Calculations on a surface O atom (bonded to Zn and Ga, and to C of the adsorbate; 0.5 Å below the adsorbate-free surface's top heavy atom) beside intact adsorbed CO2 on amorphous InGaZnO4 with 6.9 OH per nm² (coverage 0.86 per nm²) with r2SCAN+rVV10 (remark: one small patch, and a learned potential made the glass; the surface is metastable, as it has a lower form; at best metastable, as a reacted form is lower; a bond of the surface opens) yield an internuclear distance of the oxygen-zinc bond of 1.94 angstrom, an internuclear distance of the oxygen-gallium bond of 2.04 angstrom and a bond length between surface O and adsorbate C of 1.38 angstrom.